When the dissociation of Ru(acac)(CO)* into Ru(CO)* and acac* on the Ru(0001) surface (acac: acetylacetonate) is calculated with r²SCAN+rVV10//rev-vdW-DF2 (remark: the same calculation in rev-vdW-DF2 missed its lab check; DFT didn't follow the whole path), the forward barrier Ea,fwd, referenced to the adsorbed reactant is 0.65 eV.